An O atom (bonded to 2 In and 1 Ga; to 1 In and 1 Ga without the defect; 2.91 Å from the defect) at an O vacancy holding two H (charge +2; as one H on metal and a hydroxyl; the missing O was bonded to 2 In, 1 Ga and 1 Zn; nearest metals Ga at 1.9 Å, Zn at 2.1 Å, In at 2.3 Å, In at 2.5 Å and Zn at 3.3 Å) in amorphous InGaZnO4 quenched at 3 K/ps was studied in DFT (r2SCAN) (remark: such values missed their lab check; a learned potential made the glass), where its NQCC C_Q for ¹⁷O equals 4.91 MHz and its η_Q equals 0.70. The band of the Hf-N stretch of N bonded to two C and Hf (mixed with the rock of CH3 bonded to C; skeletal bend at N bonded to two C and Hf; 3 modes per cell) at the reacting site after the step Si-H* + Hf(NEtMe)4 → Si-Hf(NEtMe)3* + HNEtMe on H/Si(100)-(2×1) at 1 ML coverage (one H on each dimerized Si) (supercell cross-section 1.2 nm²) was studied in DFT-PBEsol (remark: not checked against measurements; the product may have lower forms), where its IR band intensity per simulation cell (electric field along the surface normal) equals 3.0 km/mol. A Cl atom (bonded to 3 Mo of the surface; one of 3 alike) of reacted GaCl3 (split into Ga (on Mo) and 3 × Cl (on Mo)) on bare Mo(110) (coverage 0.89 per nm²) was studied in r²SCAN ΔSCF on r²SCAN+rVV10 geometries (remark: its lab check passed, but had no case like this; other products may be lower), where its Cl 2p3/2 core-level binding energy relative to E_F (calibrated against one experimental peak) equals 199.33 eV. the reaction Ru(cymene)(tmm)* → Ru(tmm)* + cymene* on Ru(0001) (cymene: p-cymene, tmm: trimethylenemethane) was studied in RPBE//rev-vdW-DF2 (remark: DFT didn't follow the whole path; the saddle is mainly another motion than the bond's breaking), where its E_TS − E(gas-phase reactant) equals 1.73 eV. Within r²SCAN-D4//ωB97X-D3(BJ), gaseous SiOBr2 (name: dibromooxosilicon) is found to have an adiabatic IP of 10.17 eV. CHCHC* → CCHC* + H* on Co(0001) was studied in optB88-vdW//rev-vdW-DF2 (remark: the same calculation in rev-vdW-DF2 missed its lab check), where its intrinsic activation energy of the surface step, from the adsorbed reactant equals 0.68 eV. imidazole adsorbed on amorphous SiO2 with 4.1 F per nm² (molecular adsorption, coverage 0.69 nm⁻²) was studied in r²SCAN+rVV10 (remark: distant slab atoms move, so it may depend on the cell's size; one small patch, and a learned potential made the glass; the surface is metastable, as it has a lower form), where its net Bader charge of the adsorbate equals 0.07 e and its adsorption-induced change in vacuum level, ΔE_vac equals -0.56 eV. H transfer from adsorbed H2O to adsorbed acac, giving Hacac* + OH*, on Pt(111) (Hacac: acetylacetone (enol), acac: acetylacetonate) was studied in harmonic transition-state theory on rev-vdW-DF2 (remark: this method missed its lab check on barriers), where its 200 °C forward rate constant per site at unit coverages, log10(k/s⁻¹) equals 7.9, its 300 °C forward rate constant per site at unit coverages, log10(k/s⁻¹) equals 8.4 and its 400 °C forward rate constant per site at unit coverages, log10(k/s⁻¹) equals 8.8. Within HISS, an O vacancy near the SiO2/strained-Si0.75Ge0.25(001) interface, strain set by Si (0.9 Å into the Si0.75Ge0.25 from interface 1, total charge 0, reaction: Si-Si + HF → Si-F + H-Si) (remark: one path at one site in one model; not checked against measurements) is found to have a transition-state energy relative to the isolated neutral site and gas-phase HF of 1.00 eV and a final-state energy relative to the isolated neutral site and gas-phase HF of -1.67 eV. Within LAK on r²SCAN geometries, InGaZnO4 (R3m) with Zr on 25% of the Zn sites (3.1×10²¹ cm⁻³) (crystal with Ga and Zn in separate layers, periodic array of neutral dopants, at the undoped r2SCAN lattice, no spin-orbit coupling) (remark: not checked against measurements; the Fermi level is uncertain) is found to have an E_F − E_C of 2.463 eV. Within DFT (r2SCAN), Ag in an interstitial position (Ag_i) in ZrO2 (Pca21) is found to have a nearest-neighbour Ag–O distance, charge state +3 of 1.95 Å and a nearest-neighbour Ag–O distance, charge state -1 of 2.27 Å. the gas-phase dissociation MoCpH → MoCp + H was studied in CCSD(T)//ωB97X-D3(BJ) (remark: not checked against measurements; some of this molecule's thresholds have a large triples correction; a ground state's spin is unsure), where its BDE(0 K) equals 3.20 eV. the gas-phase dissociative electron attachment e⁻ + Ru(allyl)Cl(CO)2 → Ru(allyl)Cl(CO)⁻ + CO was studied in B2GP-PLYP-D3(BJ)//ωB97X-D3(BJ) (remark: not checked against measurements), where its thermodynamic energy threshold E_thr at 0 K equals -0.38 eV. aqueous [GaI(H2O)5]²⁺ (octahedral, singlet) was studied in ωB97M-V/SMD//B3LYP-D4 with no outer waters, where its partial charge on Ga from IAO population analysis equals 1.11 e, its IAO charge q(I) of the ligand atom equals -0.32 e, its average net charge per water ligand from IAO population analysis equals 0.24 e and its maximum hydrogen IAO charge equals 0.454 e. A surface O atom (bonded to 3 Hf; 1.3 Å below the surface's top heavy atom; one of 3 alike) of hydroxylated m-HfO2(-111) with terminal and bridging OH coverages of 2.3 and 2.3 nm⁻² was studied in PBEsol ΔSCF on r²SCAN+rVV10 geometries (remark: its lab check passed, but had no case like this), where its oxygen 1s ionisation energy referred to the vacuum level and calibrated against one measured line equals 534.90 eV and its O 1s chemical shift referenced to the substrate's own O 1s line equals -0.45 eV. subsurface nitrogen occupying an interstitial position in Ir(111) (1.7 N nm⁻², minimum-energy site for 2.15 Å ≤ depth ≤ 4.3 Å) was studied in RPBE on rescaled rev-vdW-DF2 geometries (remark: the same calculation in rev-vdW-DF2 missed its lab check on pure metals), where its nitrogen absorption energy (gas reference: NH3 minus 3/2 H2, negative for exothermic uptake) equals 3.99 eV and its energy referenced to nitrogen adsorbed on the surface equals 3.10 eV. Within PBE0-D3(BJ)//ωB97X-D3(BJ), the process SiOI2(g) + e⁻ → SiOI(g) + I⁺(g) + 2e⁻ (remark: not checked against measurements) is found to have a thermodynamic energy threshold E_thr at 0 K of 13.08 eV. Interstitial H next to interstitial O in alpha-Al2O3 (R-3c) (charge +1, C1 symmetry, local vibrational mode: the 4th highest of 4, mainly a stretch of O-O) was studied in DFT (r2SCAN), where its fraction of the mode's kinetic energy localized on the defect's O atom equals 0.49, its modal KE fraction (O neighbor, 1.45 Å from defect O) equals 0.47 and its inclination to the c axis of the motion of the oxygen atom in the defect equals 52 °. the gas-phase reaction LuCl3 → LuCl2 + Cl was studied in ωB97M-V//PBE0-D3(BJ) (remark: not checked against measurements), where its enthalpy of bond dissociation at 298 K equals 509.4 kJ/mol, its ΔG_rxn at 298 K and 1 bar equals 469 kJ/mol, its ΔG_rxn at 500 K and 1 bar equals 440 kJ/mol and its ΔG_rxn at 700 K and 1 bar equals 411 kJ/mol. Within transition-state theory on HSE06-D3(BJ)//r²SCAN+rVV10, PCl3 adsorbed on amorphous Si2N2O surface terminated with 1.7 NH2, 3.4 OH and 3.4 NH groups per nm² (at a gas pressure of 10 Pa, in a 1.18 nm² simulation cell) (remark: not checked against measurements; one patch of a glass that a learned potential made; the slab has a lower form) is found to have a log₁₀ of the equilibrium fractional surface coverage of the undissociated molecule at 250 °C, reactions excluded of -6.7. Within harmonic transition-state theory on rev-vdW-DF2, Mo(C6H6)(NH3)* decomposition to Mo(C6H6)(NH2)* + H* over Mo/N-terminated β-Mo2N(001) (remark: this method missed its lab check on barriers) is found to have a log10 of the reverse rate coefficient in s⁻¹ per surface site at 300 °C, for unit coverages of the reacting species of -0.5. Within r²SCAN+rVV10, initially clean TiN(100) with 1.4 nm⁻² of N replaced, each by 3 F (0.71 nm^2 surface supercell) is found to have a WF of 4.30 eV and a change in work function from the unmodified surface of 1.50 eV. the reaction Al(C2H5)* → Al* + C2H5* on Al/Ir-terminated IrAl(110) was studied in optB88-vdW//rev-vdW-DF2 (remark: this method puts whole depositions too far uphill), where its reaction energy with each species adsorbed separately equals 0.75 eV. Within scalar-relativistic CCSD(T), the B–Cu pair (neutral atoms, isolated) (lowest electronic state found, relative to the separated-atom limit) (remark: not checked against measurements) is found to have a pair interaction energy at an interatomic distance of 0.8 Å of 53.24 eV, a pair interaction energy at an interatomic distance of 0.9 Å of 31.61 eV, a pair interaction energy at an interatomic distance of 1 Å of 19.11 eV, a pair interaction energy at an interatomic distance of 1.1 Å of 11.39 eV, a pair interaction energy at an interatomic distance of 1.2 Å of 6.296 eV and a pair interaction energy at an interatomic distance of 1.3 Å of 2.886 eV. Within scalar-relativistic MP2, the Na–Rh pair (neutral atoms, isolated) (lowest-lying state found, unrestricted orbitals) (remark: unlike r2SCAN's) is found to have a twice the total spin projection (2S_z) at 0.25 Å of 0.00. gaseous SiH3(dmae) (name: (2-dimethylaminoethoxy)silane) was studied in ωB97M-V without VV10//ωB97X-D3(BJ), where its net dipole moment equals 3.50 D. Li on Ga's site in zinc-blende GaAs (F-43m) was studied in hybrid DFT (HSE06) (remark: spin-orbit coupling matters here, and is left out; may be too deep), where its (-2/-1) thermodynamic transition level above the valence band edge equals 0.43 eV and its (-2/-1) thermodynamic transition level below the conduction band edge equals 0.92 eV. As measured, GaAs (F-43m) has a defect level above the valence band of 0.05 eV (for Li, acceptor, second of two levels). An O atom (bonded to 1 In, 1 Ga and 1 Zn at 1.79 to 2.08 Å) in amorphous phase of In-Ga-Zn-O with 2:1:1 cation stoichiometry (pristine structure from quench run 5) was studied in r²SCAN with semicore states (remark: such values missed their lab check; a learned potential made the glass), where its NQCC C_Q for ¹⁷O equals 4.55 MHz. Within r²SCAN with HSE06 band edges, a Co-for-C substitution (Co_C) in 4H-SiC (2a site, CN = 4 (Si), d_avg = 1.89 Å) (remark: a charge may not be stable; this method missed its lab check on levels) is found to have a zero-phonon transition energy for hole capture by the q = 0 defect of 2.37 eV, a reorganisation energy λ for hole capture by a centre of charge 0 of 0.63 eV, an average phonon energy for hole capture in charge state 0 of 55 meV, a lower limit on the Huang–Rhys factor for hole capture by a center of charge 0 of 11.4, a crossing-point barrier for nonradiative multiphonon hole capture by the center in charge state 0 of 1.21 eV and a luminescence band width at room temperature for capture of a hole by the defect with charge 0 of 0.49 eV. An O vacancy (charge 0; 2.5 Å into the amorphous SiO2 from the interface; nearest its centre are Si at 1.2 Å, Si at 1.3 Å and O at 2.3 Å) in a stack of SiO2/Si(001) (model 2) was studied in PBEsol on HSE06 geometries (remark: atoms' shifts narrowly missed their lab check; one small model of the interface), where its defect-induced initial-state ΔE_B(Si 2p) for one atom at a distance of 4.1 Å from the defect center equals 0.09 eV. Within DD-r²SCAN, Pb on Si's site in β-Si3N4 (P63/m) (net spin 0 μB at charge 0 and 1 μB at charge -1) (remark: one charge is never the lowest (negative U)) is found to have a configuration-coordinate difference ΔQ between the q = 0 and q = -1 equilibrium geometries of 1.68 amu^½ Å and a largest single-atom relaxation between charge states 0 and -1 of 0.17 Å. Bis(cyclopentadienyl)cobalt adsorbed on a full inhibitor layer of butanethiol (bound by BuSH → C4H9S* + ½ H2; 6.1 per nm²) on clean Cu(111) surface (simulation cell cross-section 1.48 nm²) was studied in optB88-vdW//r²SCAN+rVV10 (remark: not checked against measurements), where its energy of molecular adsorption, with negative values meaning bound equals -0.50 eV.